PBE0-D3(BJ) run on the gas-phase reaction AuMe3(PF3) → AuMe3 + PF3 finished: length of the Au-P bond to the dissociating ligand before dissociation = 2.263 Å, total Wiberg-Mayer bond order to the leaving ligand = 0.45, relaxed force constant of the breaking bond = 168 N/m, QTAIM charge of the leaving ligand in the reactant = 0.21 e, ΔE_elec for dissociation into unrelaxed fragments = 142 kJ/mol